Simulation summary

r2SCAN+rVV10 predicts that Mo7RhSe16 (space group P1) (remark: the magnetic order is undecided) has a magnetization M of 0.04 μB/atom.
r2SCANh gives Al8In7ScCu16Se16S16 (space group P1) a calculated VBM–CBM gap of 1.77 eV.
DFT (r2SCAN) gives Zn3La4O9 (space group Pnma) a crystal elongation from the Wulff construction of 1.05, a particle flatness (Wulff model) of 1.059, an area fraction of the dominant facet family in the Wulff shape of 28 %, a ⟨γ⟩_Wulff of 1.05 J/m2, a formation energy at a particle size of 5 nm of -2.743 eV atom⁻¹ and a Wulff shape sphericity Ψ of 0.94.
r2SCAN+U predicts that Ni6GeO8(210) (space group Fm-3m) has a surface formation energy of 1.67 J/m2.